compound	space group	method	result
Co(NO3)2·2H2O	P2_1/c	r²SCAN+U+rVV10	nearest-neighbour bond length d(H–O) 0.97 Å; nearest-neighbour bond length d(N–O) 1.22 Å; nearest-neighbour bond length d(Co–O) 2.04 Å
CrHfTiO6	P42nm	r²SCAN+U	nearest-neighbour bond length d(Cr–O) 1.90 Å; nearest-neighbour bond length d(Ti–O) 1.94 Å; nearest-neighbour bond length d(Hf–O) 2.05 Å
Cs2GaP3O10	P21/c	r²SCAN	nearest-neighbour bond length d(P–O) 1.48 Å; nearest-neighbour bond length d(Ga–O) 1.93 Å; nearest-neighbour bond length d(Cs–O) 3.00 Å
CeCBr	C2/m	r²SCAN+rVV10	minimum C–C interatomic distance 1.34 Å; nearest-neighbour bond length d(Ce–C) 2.39 Å; nearest-neighbour bond length d(Ce–Br) 3.01 Å
LaIr2SnAs	P4/nmm	r²SCAN	nearest-neighbour bond length d(Ir–As) 2.47 Å; nearest-neighbour bond length d(Ir–Sn) 2.65 Å; nearest-neighbour bond length d(La–As) 3.25 Å
Sc5HfRh6	Cmmm	r²SCAN	nearest-neighbour bond length d(Hf–Rh) 2.76 Å; nearest-neighbour bond length d(Sc–Rh) 2.77 Å
Y2AgAu	P4/mmm	r²SCAN	nearest-neighbour bond length d(Y–Ag) 3.12 Å; nearest-neighbour bond length d(Y–Au) 3.12 Å
GaVI4	P2/m	r²SCAN+U+rVV10	nearest-neighbour bond length d(V–I) 2.83 Å; nearest-neighbour bond length d(Ga–I) 2.94 Å